First-principles data

r2SCAN+U predicts that Bi₂NiRhO₆ (space group P2₁/c) has a PDOS(E_F) of bismuth 6s orbitals per eV per atom of Bi of 0.072, a PDOS(E_F) of bismuth 6p orbitals per eV per atom of Bi of 0.039, a PDOS(E_F) of nickel 3d orbitals per eV per atom of Ni of 0.049, a PDOS(E_F) of rhodium 4d orbitals per eV per atom of Rh of 0.92 and a PDOS(E_F) of oxygen 2p orbitals per eV per atom of O of 0.20.

r2SCAN gives YbMgPd (space group Pnma) a PDOS(E_F) of ytterbium 5d orbitals per eV per atom of Yb of 0.51, a PDOS(E_F) of ytterbium 4f orbitals per eV per atom of Yb of 0.97 and a PDOS(E_F) of palladium 4d orbitals per eV per atom of Pd of 0.11.